- the gas-phase reaction Mo(CO)5 + SiH(OSiH3)3 → MoH(Si(OSiH3)3)(CO)5, second reactant: a molecular model of a hydride; surface modeled: silica: ωB97X-D3(BJ) (remark: the bond is only partly broken in the product) H-Si distance (broken bond, in the product) 1.65 Å, H-Si Mayer bond order (broken bond, in the product) 0.49, Mo-H distance (new bond in the product) 1.77 Å, Mo-H Mayer bond order (new bond in the product) 0.44, Mo-Si distance (new bond in the product) 2.61 Å, Mo-Si Mayer bond order (new bond in the product) 0.52